Simulation summary

rev-vdW-DF2 predicts that the reaction Ir(EtCp)(cod)* → Ir(EtCp)* + cod* on Ir(211) precovered with 7.7 CO per nm² (1.82 nm² cell, cod: 1,5-cyclooctadiene) (remark: this method missed its lab check on clean surfaces' barriers; the path may rise further; only an estimate, as no saddle converged) has an activation energy (Ea) relative to the adsorbed reactant state of 3.61 eV and an ETS relative to the gas-phase reactant of 1.73 eV.
rev-vdW-DF2 gives the reaction Al(C2H5)3I* → Al(C2H5)2I* + C2H5* on Al-terminated D0₂₃-ZrAl3(110) (remark: this method missed its lab check; an earlier saddle may be higher; a reactant or product has no intact minimum) an activation energy (Ea) relative to the adsorbed reactant state of 0.42 eV.
RPBE//rev-vdW-DF2 gives the reaction Hf(NH2)CpCl3* → Hf(NH2)CpCl2* + Cl* on Hf/N-terminated HfN(100) an activation energy (Ea) relative to the adsorbed reactant state of 0.58 eV.
r2SCAN+rVV10//rev-vdW-DF2 gives CO2* → CO* + O* on the Al-terminated NiAl(100) surface (remark: the same calculation in rev-vdW-DF2 missed its lab check) an activation energy (Ea) relative to the adsorbed reactant state of 0.73 eV and an ETS relative to the gas-phase reactant of -1.67 eV.